At the DFT-HSE06 level, a Ta interstitial in monoclinic ZrO2 (P21/c, #14) (remark: a lower state may be missing; spin-orbit coupling matters here, and is left out; less sure for a partly filled d or f shell; the host's gap may be too narrow; this method missed its lab check) shows a transition level above valence band (+2/+1) of 4.08 eV and a transition level below conduction band (+2/+1) of 1.18 eV.
According to DD-RSH-CAM, Hf on Pb's site in Pb2ZrTiO6 (R3m) (on the 3a site with 9 O neighbours at a mean 2.77 Å) (remark: a lower state may be missing; spin-orbit coupling matters here, and is left out; less sure for a partly filled d or f shell) has a transition level above valence band (+2/+1) of 3.06 eV and a transition level below conduction band (+2/+1) of 1.33 eV.
According to dielectric-dependent range-separated hybrid r2SCAN, freestanding monolayer h-BN with Al substituted at the B site (remark: such values missed their lab check) has a transition level above valence band (0/-1) of 5.90 eV and a transition level relative to the vacuum level (0/-1) of -1.95 eV.
According to DFT-HSE06, a defect pair of B substituting for Si and a Ge vacancy defect in zincblende Si0.5Ge0.5 (F-43m, #216) (ordered alloy, total magnetic moment 0 μB for q = -1 and 1 μB for q = -2) (remark: the same atoms are lower as another defect; the spin is unsure; the pair isn't bound at some charges) has a transition level above valence band (-1/-2) of 0.99 eV and a transition level below conduction band (-1/-2) of 0.10 eV.